Simulation summary

Calculations on SrAg2SiS4 [I222, No. 23] with r2SCAN+rVV10 yield a mean atomic volume of 21.6 Å3/atom.